Crystal, Space group, Method, Remark, Total magnetic moment per atom [μB/atom]
NaGdPd2F8, "I422, No. 97", r2SCAN, the magnetic order is undecided, 0.58
NaCdSn, "Imm2, No. 44", r2SCAN, -, 0.00
Sc5O5N, Cm, r2SCAN, -, 0.00
HfZrRu2, "Fm-3m, No. 225", r2SCAN, -, 0.00
WTeS, "P-3m1, No. 164", r2SCAN+rVV10, -, 0.00
In3SnO6, "R-3, No. 148", r2SCAN, -, 0.00
TiGeO4, P-421m, r2SCAN, -, 0.00
TaBSe, "R-3m, No. 166", r2SCAN+rVV10, -, 0.00